{"formula": "Nb2Mo3Si10", "sg": "Fmmm", "xc": "r2SCAN+SOC", "volume [Å³/atom]": 14}
{"formula": "Sr2MnS2F2", "sg": "P-4m2", "case": "substitutional Fe on the Mn site, sublattice concentration 1/4", "xc": "EV93", "net spin moment of the cell [μB]": 0.999, "largest spin moment on one atom [μB]": 4.134}
{"formula": "A15 Ta3Sn", "case": "substitutional Cd on the Sn site, sublattice concentration 1/8", "xc": "MS0", "density of states within about 0.4 eV of the Fermi level [states/eV per atom]": 1.018}
{"formula": "CaPt3B", "sg": "P-31m", "case": "neutral Ca vacancy (14-fold site), 30-site supercell, all Δμ = 0 relative to the elemental phases", "xc": "GGA-PBEsol", "formation energy [eV]": 1.5}
{"formula": "stannite Cu2CdSnSe4", "sg": "I-42m", "case": "Al substituting for Sn, 1 in 4", "xc": "HSE06", "calculated gap between filled and empty levels [eV]": 0.000}
{"formula": "Pb6SeS5", "sg": "P-62m", "xc": "HSE06", "electron effective mass [m_e]": 0.08}
{"formula": "Mg4CuGa", "sg": "C2/c", "case": "neutral Cu-on-Ga antisite defect, 24-site supercell, all Δμ = 0 relative to the elemental phases", "xc": "MACE-MPA-0 (machine-learned potential)", "formation energy [eV]": 0.3}
{"formula": "Ni", "sg": "Fm-3m", "case": "V substituting for Ni, 1 in 27", "xc": "GGA-PBEsol", "remark": "doubtful", "density of states within about 0.4 eV of the Fermi level [states/eV per atom]": 1.448, "net spin moment of the cell [μB]": 12.62}